Calculated properties

* B4 ZnO, substitutional Ag impurity at the Zn site neighboring a substitutional N impurity at the O site, charge +2, spin 1, about Cs symmetry, nucleus: Zn with 3 O at 1.91 to 1.93 Å and 1 N at 2.05 Å, 2.05 Å from the atom with the most spin: PBEsol on HSE06 geometries (remark: rough, as it's sensitive to the k-mesh; the isotropic part lacks core polarization) isotropic ⁶⁷Zn hyperfine coupling a 3.15 MHz, axial ⁶⁷Zn hyperfine coupling b (A∥ = a + 2b) 3.21 MHz